a mean-field microkinetic model on r2SCAN+rVV10//rev-vdW-DF2 (worse than guessing on published processes) predicts that thermal ALD of Co on Co(0001) from Co(CO)3(NO), then O2 (doses: 10 Pa for 2 s then 100 Pa for 10 s, with 5 s purges) (remark: this model missed its lab check; the growth of metal is probably false, as such processes give oxides; the model has no sink for the precursor's carbon, so any that stays limits growth; no growth of Co, with solid Co3O4 favoured; that may be false, as this functional puts deposition too far uphill) has a net Co growth per cycle (100 °C) of 0.0085 atoms/nm².